First-principles data

Task: estimate the r2SCAN+rVV10 result for RbSrPS4 in P2_1/m.
Answer: me*[010] 0.60 m_e, electron effective mass at 13° from the c axis 0.92 m_e and electron effective mass at 13° from the normal to the bc plane 1.2 m_e

Task: estimate the r2SCAN+rVV10 result for Ba5SiSb2 in Pnma.
Answer: me*[010] 0.71 m_e, me* along a 0.88 m_e and electron effective mass me* along the c direction 0.99 m_e

Q: What does r2SCAN+rVV10 give for FrRuCl6 in R-3m?
A: The electron effective mass in the ab plane is 1.6 m_e and the electron effective mass me* along the c direction is 2.8 m_e.

Q: What does r2SCAN+rVV10 give for NaGaTeS in I2_12_12_1?
A: The electron effective mass me* along the c direction is 0.25 m_e, the me* along a is 0.25 m_e and the me*[010] is 0.33 m_e.

Task: estimate the r²SCAN result for Ga2Al2Sb2O9 in Pbam.
Answer: electron effective mass me* along the c direction 0.50 m_e, me* along a 0.54 m_e and me*[010] 1.4 m_e

Q: What does r2SCAN+rVV10 give for C16H20Co3N14O12 in P-1?
A: The effective mass of electrons (11° from the normal to the a–c plane) is 10 m_e, the electron effective mass along a direction 12° from [100] is 16 m_e and the effective mass of electrons at an angle of 14° to the normal of the ab plane is 48 m_e.

Q: What does r2SCAN+rVV10 give for SnSe in Cmcm?
A: The me*[010] is 0.31 m_e, the me* along a is 0.31 m_e and the electron effective mass me* along the c direction is 1.0 m_e.

Q: What does r²SCAN give for KIr(HF2)F4 in P1?
A: The electron effective mass along a direction 12° from [100] is 42 m_e.

Q: What does r2SCAN+rVV10 give for PO2F in P2_12_12_1?
A: The me* along a is 0.54 m_e, the electron effective mass me* along the c direction is 0.61 m_e and the me*[010] is 0.62 m_e.

Task: estimate the r2SCAN+U result for Zn3Mn6O16 in P2_1.
Answer: me*[010] 13 m_e, me* (6° from [101]) 22 m_e and me* (6° from [10−1]) 26 m_e

Q: What does r2SCAN+rVV10 give for FrB3H8 in Cmcm?
A: The me*[010] is 0.64 m_e, the electron effective mass me* along the c direction is 1.9 m_e and the me* along a is 2.1 m_e.

Task: estimate the r²SCAN result for La3(SeO3)4F in P63mc.
Answer: electron effective mass in the ab plane 1.9 m_e and electron effective mass me* along the c direction 4.3 m_e

Q: What does r²SCAN give for Ag6TeO6 in R-3?
A: The electron effective mass in the ab plane is 0.52 m_e and the electron effective mass me* along the c direction is 0.74 m_e.

Task: estimate the r2SCAN+rVV10 result for BaGdAgSe2S in Cmcm.
Answer: me* along a 0.47 m_e, me*[010] 0.82 m_e and electron effective mass me* along the c direction 1.1 m_e

Task: estimate the r2SCAN+U result for NaMnGeF5 in C2/c.
Answer: electron effective mass me* along the c direction 0.72 m_e

Q: What does r²SCAN give for paraelectric BaAl2O4?
A: The electron effective mass in the ab plane is 0.46 m_e and the electron effective mass me* along the c direction is 0.51 m_e.

Task: estimate the r2SCAN+rVV10 result for Cs2NpSe2Br2 in I4/mmm.
Answer: electron effective mass in the ab plane 6.4 m_e

Q: What does r2SCAN+rVV10 give for C8H24N6NiO4 in P-1?
A: The electron effective mass along a direction 20° from [100] is 9.5 m_e, the me* (8° from [1−1−1]) is 38 m_e and the effective mass of electrons (22° from the normal to the a–c plane) is 48 m_e.

Task: estimate the r2SCAN+rVV10 result for C28H36S2 in P-1.
Answer: electron effective mass along a direction 3° from [100] 1.2 m_e, electron effective mass at 20° from the c axis 11 m_e and effective mass of electrons (11° from the normal to the a–c plane) 20 m_e

Task: estimate the r2SCAN+rVV10 result for SrCaMg2Cl8 in P2/m.
Answer: me*[010] 0.42 m_e, me* along [101] 0.54 m_e and me* (2° from [10−1]) 1.0 m_e

Q: What does r2SCAN+rVV10 give for C14H14Cl2CoN4 in P2_1?
A: The me* along a is 8.8 m_e.

Q: What does r2SCAN+rVV10 give for Dy(NO3)3 in P2_1/c?
A: The me*[010] is 2.5 m_e, the electron effective mass at 2° from the c axis is 3.3 m_e and the electron effective mass at 2° from the normal to the bc plane is 15 m_e.

Q: What does r²SCAN give for NaPtPuO6 in P-31c?
A: The electron effective mass in the ab plane is 4.0 m_e and the electron effective mass me* along the c direction is 29 m_e.

Q: What does r²SCAN give for CsAsF4 in P21?
A: The me*[010] is 0.66 m_e, the electron effective mass along a direction 2° from [100] is 5.2 m_e and the effective mass of electrons at an angle of 2° to the normal of the ab plane is 12 m_e.